First-principles data

Formula & Symmetry & Theory & Result \\
\hline
monoclinic CoTeSe$_{2}$ & C2/m, monoclinic & r2SCAN & imaginary dielectric function ε$_{2}$ (interband only) at 0.5 eV 7.1; imaginary dielectric function ε$_{2}$ (interband only) at 0.75 eV 18; imaginary dielectric function ε$_{2}$ (interband only) at 1 eV 30; imaginary dielectric function ε$_{2}$ (interband only) at 1.25 eV 28; imaginary dielectric function ε$_{2}$ (interband only) at 1.5 eV 26; imaginary dielectric function ε$_{2}$ (interband only) at 2 eV 19 \\
cubic Fe$_{2}$MnAl & F$\bar{4}$3m, cubic & r2SCAN & imaginary dielectric function ε$_{2}$ (interband only) at 3 eV 14; imaginary dielectric function ε$_{2}$ (interband only) at 5 eV 6.1 \\